DFT results

A15 vanadium-gallium
functional: LDA
density of states within about 0.4 eV of the Fermi level: 1.505 states/eV per atom
largest spin moment on one atom: 0.000 μB

cubic LiAu2 (#227)
functional: MS0
volume: 18.3 Å³ per atom

triclinic CoPdPt6Si2Ge2 (#1), (2+2) SL
functional: PET-OMat-S (machine-learned potential)
shear modulus (Hill average): 27.17 GPa
Young's modulus (Hill average): 76.62 GPa
Poisson's ratio (Hill average): 0.410
longitudinal speed of sound in a polycrystal: 3.562 km/s
transverse speed of sound in a polycrystal: 1.390 km/s
elastic Debye temperature: 189.7 K

monoclinic Al2SeSBr2 (#6)
functional: r2SCAN+D3(BJ)
volume: 26.0 Å³ per atom

trigonal Hf3Zr3CN (#149), (2+2) SL
functional: r2SCAN
density of states within about 0.4 eV of the Fermi level: 0.670 states/eV per atom

cubic MgNbCo2 (#225)
functional: MACE-MPA-0 (machine-learned potential)
formation energy: -0.07 eV per atom

monoclinic Co2CuPtNi2Si6 (#7), (2+2) SL
functional: PBEsol
density of states within about 0.4 eV of the Fermi level: 0.475 states/eV per atom

monoclinic Rb2Al2BiAsH2 (#6), (1+1) SL
functional: WC
computed band gap: 0.90 eV

orthorhombic SrCo2Ga2 (#70)
functional: r2SCAN+rVV10
volume: 17.9 Å³ per atom

monoclinic Hf2CoSb (#11)
functional: HSE06
formation energy: -0.43 eV per atom

tetragonal YGe2 (#141)
functional: HSE12s
volume: 21.6 Å³ per atom

Nb2Mo2C3 (R3m), 4 + 4 superlattice
functional: SOGGA
density of states within about 0.4 eV of the Fermi level: 0.417 states/eV per atom